First-principles data

At the r2SCAN level, cubic V₆AuGa in Pm3̄, #200 shows a Ga NQCC (absolute value) of 3.68 MHz and a highest pure quadrupole resonance frequency of gallium of 1.84 MHz.

According to r2SCAN + spin-orbit coupling, PaVO4 in Cmmm has a μ₀M_spin of 0.30 T.

At the r2SCAN level, tetragonal Mg₃ZnIn₁₂ in P4/mmm, #123 shows an ε″ (interband, 3 eV) of 4.0 and an ε″ (interband, 5 eV) of 0.88.

According to r2SCAN, tetragonal SrScGa₂ in P4/mmm, #123 has a σ_abs/V for a small spherical nanoparticle in water at λ = 400–700 nm of 18 μm²/μm³ and a σ_abs/V for a small spherical nanoparticle in water at λ = 700–1350 nm of 5.9 μm²/μm³.